DFT results

compound; space group; functional; computed E_gap [eV]; experiment
VSi2O6; P-1, triclinic; HSE06; 2.84; -
Ta2O5 (tantala); C2/m, monoclinic; HSE06; 3.11; Ta2O5 (phase not stated): band gap 4.0 eV (n-type)